First-principles data

We ran HISS on V3WIr4 (Imm2) (remark: doubtful: it includes the strain energy of another functional's geometry) and found that its E_mix (ref. VIr and WIr, both Cmmm) is -0.533 meV/atom.